Calculated properties

MACE-MPA-0+D3(BJ) (machine-learned potential) predicts that HfTiFe3As2 (space group R3m) ((1,1) superlattice) has a G_VRH of 84.48 GPa, an isotropic Young's modulus in the Voigt–Reuss–Hill (VRH) scheme of 225.6 GPa, an elastic stiffness coefficient c11 of 366.6 GPa, an elastic stiffness coefficient c12 of 192.1 GPa, an elastic stiffness coefficient c13 of 169.2 GPa and an elastic stiffness coefficient c33 of 284.3 GPa.